the reactant complex of the gas-phase insertion SiH3CH3 + SiH2 → CH3SiH2SiH3, singlet by ωB97X-D3(BJ) → r_Si–H (bond cleaved in the reaction) 1.60 Å, Mayer bond order of the Si–H bond broken in the reaction 0.55, Si–Si distance (bond formed in the reaction) 2.58 Å, MBO(Si–Si) for the bond made in the reaction 0.52, r_Si–H (bond formed during the reaction) 1.75 Å, Mayer bond index of the Si-H bond that the reaction creates 0.40
α-cristobalite SiO₂(101) with a surface Cl concentration of 4.9 × 10¹⁴ atoms/cm², etch step (*O)3SiCl + HF(g) + H2O(g) → (*O)3SiF + HCl(g) + H2O(g) (HF replacing Cl, with H2O as the proton's relay), 1.63 nm² cell by r2SCAN+rVV10 (remark: not checked against measurements) → combined adsorption energy E_ads of both molecules in the pre-reaction complex (negative if favourable) -0.88 eV, energy of the separated products relative to the separated reactants -0.55 eV, E(adsorbed products) − E(separated reactants) -1.22 eV, energy required to desorb both gaseous products 0.67 eV